Simulation summary

DFT-PBE predicts that AlFe₂Si (space group Fm3̄m) has a calculated band gap of 0.00 eV.